Calculated properties

| compound | symmetry | functional | result |
|---|---|---|---|
| YHS | P-6m2 | r2SCAN+D4 | electron density-of-states effective mass 0.33 m₀; smallest vertical gap to the next band up among states near the conduction band edge 1.99 eV; lightest principal electron mass 0.26 m₀; effective electron mass m_n* in the direction of largest mass 0.55 m₀; energy of the next band above the CBM at the same k-point, relative to the CBM 2.46 eV; hole density-of-states effective mass 0.35 m₀ |
| YGaH | Cmcm | PBEsol | phonon-limited electrical resistivity at 300 K in the lowest-resistivity direction 19.18 micro-ohm cm; ratio of the largest to the smallest principal resistivity 1.57; phonon-limited electrical resistivity at 77 K from the Ziman formula 3.54 micro-ohm cm; temperature coefficient of resistivity (TCR) due to electron-phonon scattering at 300 K 0.40 % per K; Drude relaxation time at 300 K 10.1 fs; plasma frequency (PBEsol) 4.64 eV |
| ZrRu2Zn | Fm-3m | r²SCAN | minimum plasma frequency over polarization directions 4.70 eV; α_sol (flat surface) 38 %; localized surface plasmon resonance quality factor −ε_1/ε_2 at 633 nm 0.00; reflectance at 633 nm 44 %; luminous transmittance T_lum at a film thickness of 10 nm 30 % |
| Nd2UO6 | Immm | r²SCAN | theoretical density 8.45 g/cm3; energy relative to competing phases -50 meV/atom |